- Ti at the Σ3 (112)[1-10] symmetric tilt grain boundary in bcc W, one solute atom per 0.74 nm²: r2SCAN meta-GGA (remark: only its sign was checked against measurements) Δ(2γ_int) per solute atom in the Rice-Wang model, solute at its most stable site on either fracture surface (negative = embrittling) -0.46 eV, change in work of separation per unit area (solute at its most stable site on either fracture surface) -0.10 J/m^2
- reaction Ni(CH2CHCH2)(Cp)* → Ni(CH2CHCH2)* + (Cp)* on Ni-terminated δ-Ni2Si(100) (axes b < a < c) precovered with 5.7 CH3 per nm², 1.05 nm² of surface per periodic cell: harmonic transition-state theory on r2SCAN+rVV10//rev-vdW-DF2 (remark: the same calculation in rev-vdW-DF2 missed its lab check on clean surfaces' barriers; the layer rearranges into a higher form than its reference, and a lower one may exist; any barrier to entering the layer is left out; no saddle, and the path may rise further; may be too fast, as any rise to the separated fragments isn't counted) log10 of the reactive uptake coefficient at 300 °C, excluding site blocking by the layer -6.0
- amorphous Si3N4 with 4.3 NH2 and 4.3 NH per nm², N atom (in a molecule with no bond to the surface; bonded to H and 2 Si) of intact adsorbed SiMe3(NHSiMe3), coverage 0.86 per nm²: r2SCAN on r2SCAN+rVV10 geometries (remark: one small patch, and a learned potential made the glass; the surface is metastable, as it has a lower form) ground-state Bader charge of N -1.99 e, Bader atomic charge q(N) in the core-hole final state, hole charge counted -1.58 e, ΔN$_{Bader}$ of the adsorbate (core-hole state minus ground state, overestimates charge transfer) 0.09
- CH3 adsorbed on Al/Rh-terminated RhAl(110) precovered with 5.9 Al(CH3) per nm², 1.01 nm² cell: rev-vdW-DF2 (remark: the layer rearranges into a higher form than its reference, and a lower one may exist) net Bader charge of the adsorbate -0.27 e, adsorption-induced work function change -0.02 eV, wavenumber of the stiffest harmonic adsorbate mode 3037 1/cm
- reconstructed, F-bearing fluorinated wurtzite ZnO(10$\bar{1}$0) after substitution of F for O (0.7 O sites per nm², 2 F per site), reaction O(surface) + 2 HF(g) → 2 F(surface) + H2O(g), simulation cell with a 1.34 nm² cross-section parallel to the surface: RPBE//r2SCAN+rVV10 (remark: not checked against measurements) mean energy change of the reaction on going from zero to this coverage -0.41 eV
- amorphous In-Ga oxide (In:Ga = 2:1), O atom (bonded to 3 In and 1 Ga; 3.03 Å from the defect) at an O vacancy holding two H (charge 0; as two H on metals; the missing O was bonded to 2 In and 2 Ga; nearest metals Ga at 2.0 Å, Ga at 2.0 Å, In at 2.6 Å, In at 2.6 Å and Ga at 3.5 Å): LAK on r2SCAN geometries (remark: such values missed their lab check; a learned potential made the glass) ¹⁷O NMR quadrupolar coupling parameter C_Q 1.90 MHz
- niobium disilicide (NbSi$_2$) (P6$_2$22), vacancy-mediated Sc diffusion, substitutional on the Nb site, paired with V_Nb: r2SCAN meta-GGA (remark: not checked against measurements) solute–vacancy binding energy (positive = attractive) 0.15 eV
- TiSi2 (Fddd), randomly placed F atoms on Si sites, 6.2 per 100 lattice sites, or 9% of the Si sites, atoms at rest, averaged over directions: r2SCAN + Kubo-Greenwood on PBEsol geometries (remark: many defects may have changed form on relaxing) residual (zero-temperature) resistivity 142 μΩ·cm, ratio of residual resistivity ρ$_0$ to defect content 23 μΩ cm per % of sites
- RuCl2(CO)3* → RuCl(CO)3* + Cl* over RuSi(110) in the CsCl structure type, Ru/Si-terminated, carrying 3.1 N(CH3)2/nm², in-plane cell area 0.97 nm²: RPBE//rev-vdW-DF2 (remark: the surface itself rearranges; the barrier may be too high, as the path starts above the reactants' lowest state) transition-state energy relative to the adsorbed reactant 1.07 eV
- H_i defect in amorphous In-Ga-Sn oxide, cation ratio In:Ga:Sn = 1:1:1, averaged over sites: HSE06 (relaxed in HSE06) (remark: a learned potential made the glass; not checked against measurements; some of its traps are shallow in r2SCAN, and may ionise in a larger cell) ΔE(hydride → OH beside 2 trapped e⁻, q = -1) -1.08 eV
- amorphous In-Zn oxide (In:Zn = 1:3), nearest metal to an H on metal at interstitial H (charge -1): LAK on r2SCAN geometries (remark: such values missed their lab check; a learned potential made the glass; some sites may ionize in a larger cell; some sites aren't minima in HSE06; some sites include a lasting rearrangement of the glass; most sites probably have a lower form) absolute ⁶⁷Zn C_Q (mean of 26 sites where that metal is Zn) 17.7 MHz, smallest absolute ⁶⁷Zn NQCC (C_Q) of 26 sites with Zn in that position 7.3 MHz, largest absolute ⁶⁷Zn NQCC (C_Q) of 26 sites with Zn in that position 45.0 MHz, SD (1σ) of abs(C_Q) for ⁶⁷Zn over 26 Zn sites 7.7 MHz, mean ⁶⁷Zn abs(C_Q), 20 sites bonded to 3 O and 1 H 18.3 MHz, mean ⁶⁷Zn abs(C_Q), 5 sites bonded to 4 O and 1 H 15.9 MHz
- monoclinic ZrO2 (P21/c), F on O's site next to interstitial F, charge -1, spin 1/2, on the O site with 3 Zr at a mean 2.09 Å, about C1 symmetry, nucleus: Zr with 7 O at 2.07 to 2.32 Å, 3.37 Å from the atom with the most spin: r2SCAN on HSE06 geometries net unpaired spin inside the atomic Voronoi polyhedron 0.087 electrons
- (2×1)-reconstructed Si(100) surface with each dimer atom capped by a single H, band of the symmetric C-H stretch of CH3 bonded to O (3 modes per cell) at the reacting site after the step Si-H* + Hf(OMe)4 → Si-Hf(OMe)3* + MeOH, cell covering 1.2 square nanometres: DFT (PBEsol) (remark: not checked against measurements; the product may have lower forms; rough, from few k-points) IR intensity per cell summed over both in-plane directions 290 km/mol
- α-quartz SiO$_2$(0001) with 9.7 geminal silanols/nm² and 5.6 added HF/nm², one impact of a neutral 25 eV Ar atom, perpendicular incidence, aimed 0.1 Å off the highest Si atom, path 0.63 Å from O (3.1 Å above the top) and 0.63 Å from H (2.6 Å above the top), substrate at 0 K, depths from the host's highest atom, positive downward, negative above: r2SCAN molecular dynamics (remark: the total energy wasn't well conserved; one trajectory, not a mean) change in potential energy ΔU at t = 1.2 fs 0.00 eV, change in potential energy ΔU at t = 7.1 fs 0.17 eV, change in potential energy ΔU at t = 13 fs 1.68 eV, change in potential energy ΔU at t = 20.4 fs 7.01 eV, change in potential energy ΔU at t = 30.3 fs 5.12 eV, change in potential energy ΔU at t = 41.2 fs 8.28 eV
- indium gallium oxide (amorphous, 1 In per 5 Ga), O atom (bonded to 3 Ga; 3.08 Å from the defect) at an O vacancy holding two H (charge 0; as two H on metals; the missing O was bonded to 3 Ga; nearest metals Ga at 1.9 Å, Ga at 1.9 Å, Ga at 2.1 Å, Ga at 3.1 Å and Ga at 3.6 Å): LAK on r2SCAN geometries (remark: such values missed their lab check; a learned potential made the glass) ¹⁷O NMR quadrupolar coupling parameter C_Q 2.81 MHz
- Si–N bond cleavage in SiF$_3$-NHCH$_3$ (a cluster model of SiCN) by H$_3$PO$_4$ in aqueous solution, 3 added explicit waters, c(etchant) = 1 mol/L, along the associative path: r2SCAN-D4/SMD//B3LYP-D4 (remark: this method missed its lab check; the change with temperature is unreliable; ωB97M-V's Si-N barriers are far below those from measured etch rates) log10 k (Eyring, per bond, k in s⁻¹, 80 °C, 1 M etchant) 3.5, log10 k (Eyring, per bond, k in s⁻¹, 160 °C, 1 M etchant) 5.5
- amorphous indium gallium zinc oxide with an atomic ratio of In:Ga:Zn = 3:1:1, O atom (bonded to 2 In and 1 Zn; 2.64 Å from the defect) at an O vacancy with one H 3.4 Å away (charge -1; as H on metal; the missing O was bonded to 2 In, 1 Ga and 1 Zn; the metals nearest to the vacant site are In at 1.9 Å, In at 1.9 Å, In at 2.5 Å, Zn at 2.5 Å and Ga at 3.3 Å): LAK on r2SCAN geometries (remark: such values missed their lab check; a learned potential made the glass; metals trap two of the electrons, and in HSE06 such forms are almost never as stable as charge +1) ¹⁷O NMR quadrupolar coupling parameter C_Q 4.08 MHz
- gaseous SiMe2(NHMe), name: dimethyl(methylamido)silicon: binary-encounter-Bethe (BEB) theory on Hartree-Fock orbitals with an ωB97M-V threshold (remark: this method missed its lab check) maximum total electron ionization cross section σ$_{max}$ 14.6 Å²
- rearranged form of fluorinated β-Ga2O3(010), with terminal F and bridging F, recoil ejection of O from the surface, momentum imparted along the outward normal to O lying 1.75 Å below the uppermost atom and held to the surface by 3 O-Ga bonds, 1.37 nm² surface cell at 0 K: r2SCAN molecular dynamics (remark: not checked against measurements) recoil energy threshold 9.41 eV, ratio of threshold recoil energy to frozen-atom removal energy 1.18
- gas-phase dissociative ionization e⁻ + VCl3(NHtBu) → VCl3 + NHtBu⁺ (rearranged) + 2 e⁻: PBE0-D3(BJ)//ωB97X-D3(BJ) (remark: not checked against measurements) thermochemical threshold at 0 K 7.81 eV
- HfZrO4 (Pc), S on O's site, polar orthorhombic phase, Hf and Zr in alternate (001) planes, charge +3, spin 1/2, on the O site with 2 Hf and 1 Zr at a mean 2.11 Å, about C1 symmetry: DD-PBE0 on HSE06 geometries (remark: this charge is never the stable one) net unpaired spin on all hafnium atoms combined 0.09 electrons, net unpaired spin on all oxygen atoms combined 0.46 electrons, net unpaired spin on all sulfur atoms combined 0.44 electrons, net unpaired spin on all zirconium atoms combined 0.02 electrons
- the gas-phase protolysis Sc(Me-amd)Cp2 + CH3OH → Sc(CH3O)Cp2 + HMe-amd, HMe-amd: N,N'-dimethylacetamidine, Me-amd: N,N'-dimethylacetamidinate: ωB97M-V//ωB97X-D3(BJ) (remark: this method missed its lab check on activation energies; the saddle lies below the separated products) Δ‡H at 298 K (singlet PES, referenced to separated reactants) -15.8 kJ/mol
- B-Nb2O5 (C2/c), Se on O's site, on the 8f site with 2 Nb neighbours at a mean 1.94 Å: DD-RSH-CAM (remark: a further charge may be stable) highest stable charge state 6 e, minimum stable charge state 0.00 e
- gallium zinc oxide (amorphous, 1 Ga per 5 Zn), O atom (bonded to 1 Ga and 2 Zn; to 1 Ga and 3 Zn without the defect; 2.84 Å from the defect) at an O vacancy (charge 0; the missing O was bonded to 1 Ga and 3 Zn; nearest metals Zn at 1.6 Å, Ga at 1.6 Å, Zn at 2.4 Å, Zn at 2.4 Å and Ga at 3.2 Å): r2SCAN meta-GGA (remark: not checked against measurements; a learned potential made the glass; with the core hole its sign may differ) O 1s binding energy shift in the initial-state approximation, relative to the O mean in the pristine film 0.07 eV, initial-state O 1s core-level binding energy shift relative to the same atom in the defect-free structure -0.10 eV
- polar orthorhombic (Pca21) HfO2 with Y on 12.5% of the cation sites and W on 6.25% of the cation sites, stress-free, one quasi-random Hf26Y4W2O64 cell, single domain, axis 1 the long one and 3 along the polarization as counted from fluorite: r2SCAN meta-GGA (remark: not checked against measurements) elastic stiffness C$_{44}$ 86 GPa, elastic stiffness C$_{55}$ 73 GPa, elastic stiffness C$_{66}$ 112 GPa
- indium gallium oxide (amorphous, 1 In per 2 Ga), O atom (bonded to 1 In and 2 Ga; 3.51 Å from the defect) at interstitial H (charge -1; as a hydroxyl; nearest metals Ga at 2.4 Å, Ga at 2.5 Å, Ga at 2.8 Å, In at 2.9 Å and In at 3.2 Å): LAK on r2SCAN geometries (remark: such values missed their lab check; a learned potential made the glass; metals trap two of the electrons, and in HSE06 such forms are almost never as stable as charge +1; includes a lasting rearrangement of the glass) ¹⁷O NMR quadrupolar coupling parameter C_Q 4.10 MHz
- amorphous indium gallium zinc oxide with an atomic ratio of In:Ga:Zn = 1:4:1, O atom (bonded to 1 In, 1 Ga and 1 Zn; 3.86 Å from the defect) at an O vacancy holding one H (charge +1; as H on metal; the missing O was bonded to 1 In and 2 Ga; nearest metals Ga at 2.0 Å, In at 2.1 Å, Ga at 2.2 Å, Ga at 3.1 Å and In at 3.6 Å): r2SCAN meta-GGA (remark: not checked against measurements; a learned potential made the glass; without the cell's charged background, about 0.2 eV higher per unit of positive charge; with the core hole its sign may differ) O 1s binding energy shift in the initial-state approximation, relative to the O mean in the pristine film -0.49 eV, initial-state O 1s core-level binding energy shift relative to the same atom in the defect-free structure 0.01 eV
- dangling bond on Si bonded to two O and one Ge, near the interface between SiO$_2$ and the underlying Ge(001), 1.1 Å into the amorphous SiO$_2$ from interface 2, E$_F$ at the VBM of Ge, vs. H$_2$ molecules: HISS (remark: one site in one model; not checked against measurements) E$_f$ from the H-passivated site, q = +1 0.26 eV, E$_f$ from the H-passivated site, q = -1 2.92 eV
- amorphous In-Ga-Zn oxide (In:Ga:Zn = 1:2:1), Ga atom (neighbours O at 1.88, 1.88, 1.95, 2.02 and 2.08 Å; nearest metal Ga at 2.78 Å; 3.63 Å from the defect) at an O vacancy (charge +2; the missing O was bonded to 1 In and 3 Ga; nearest metals In at 2.0 Å, Ga at 2.3 Å, Ga at 2.3 Å, Ga at 2.6 Å and Ga at 3.4 Å): LAK ΔSCF on r2SCAN geometries (remark: not checked against measurements; a learned potential made the glass; includes a lasting rearrangement of the glass; without the cell's charged background, about 0.2 eV higher per unit of positive charge) Ga 2p binding energy relative to the average for gallium in the defect-free film 0.55 eV
- short-circuited RuO$_2$(100)/Hf$_{0.5}$Zr$_{0.5}$O$_2$(001)/RuO$_2$(100) capacitor with a polar Pca2_1 film and O-terminated electrodes, 8 cation planes thick, ordered alloy, rutile RuO2 strained to fit the film, abrupt single-domain model, polarization counted from cubic fluorite, with 1/2 O removed for each outermost cation at its top interface, polarized away from the top interface, at the interface that the polarization points away from: r2SCAN+rVV10 (remark: not checked against measurements; the film reconstructed here) interplanar distance from the film's interfacial cation layer to the nearest electrode plane 1.55 angstrom, corrugation of the electrode plane nearest the film 0.30 angstrom, σ$_{Bader}$ (electrode half next to the interface) -3.20 e/nm², average Bader charge of the film's outermost O atoms -1.16 e, height of the film's outermost O atom relative to its last cation plane 1.09 angstrom
- C on O's site with added H near the interface of amorphous SiO2 on amorphous InGaZnO4, 4.0 Å into the amorphous InGaZnO4 from interface 1: HSE06 hybrid DFT (remark: one site in one model; shallow levels aren't counted; the passivant doesn't stay bonded at the defect; includes a wider rearrangement of the stack; its depth differs with its charge) stable charge state at the VBM of amorphous InGaZnO$_4$ 7 e, stable charge q with the Fermi energy at the amorphous InGaZnO$_4$ conduction-band edge 5 e
- SiCl$_2$OH* → SiCl$_2$* + OH* on the Mo/Si-terminated tetragonal MoSi$_2$(110) surface: optB88-vdW//rev-vdW-DF2 (remark: not checked against measurements) reaction energy at infinite separation of the adsorbed species 0.43 eV